Computed values

[r²SCAN+D3(BJ)] AuLa5Rh2 in Fmmm, neutral Rh vacancy (V_Rh) (site 1 of 2), periodic cell with 32 atoms: density of states within about 0.4 eV of the Fermi energy = 1.094 states/eV per atom
[r²SCAN] Ge3Ni5 in P63/mcm: density of states within about 0.4 eV of the Fermi energy = 0.393 states/eV per atom
[TASK] CaFeSn3 in I4mm: density of states within about 0.4 eV of the Fermi energy = 0.539 states/eV per atom, spin polarization ratio near the Fermi energy = -46.10 %, maximum local spin moment = 2.534 μB
[HSE12] As3Ga3Ti10 in P-62m: density of states within about 0.4 eV of the Fermi energy = 0.372 states/eV per atom